{"compound": "low-density a-InGaZnO₄ model with ρ = 4.75 g·cm⁻³", "system": "In atom (bonded to 4 O and 1 H; to 5 O without the defect; 2.15 Å from the defect) at an O vacancy holding one H (charge +1; as H on metal; the missing O was bonded to 2 In and 1 Ga; nearest metals Ga at 1.8 Å, In at 2.3 Å, In at 2.7 Å, Zn at 3.2 Å and In at 3.5 Å)", "method": "LAK on r²SCAN geometries", "remark": "such values missed their lab check, which had only other elements; a learned potential made the glass", "quadrupole coupling C_Q of ¹¹⁵In [MHz]": 489}